DFT results

According to ωB97M-V/C-PCM//B3LYP-D4, the aqueous cleavage of the Ge-O bond of Ge(OH)2F-OGe(OH)3 (a cluster model of GeO2) by H2O2 (keeping its O-O bond) (3 further explicit waters, etchant at 1 mol/L, associative path) (remark: this method missed its lab check) has a Gibbs energy of the product complex relative to the separated reactants (25 °C) of 37.7 kJ/mol.